Computed values

Ca4Po3Te (space group Pm-3m)
functional: PET-MAD-S 1.6 (machine-learned potential)
polycrystalline shear wave velocity: 2.158 km/s
Debye temperature (elastic): 219.4 K